Simulation summary

B11 AgZr; RPA on RPBE's orbitals, for r²SCAN's lowest face; surface energy γ (RPA): 1.52 J/m²
(010) SSc2Se2 surface [C2/m]; r²SCAN; IP: 5.6 eV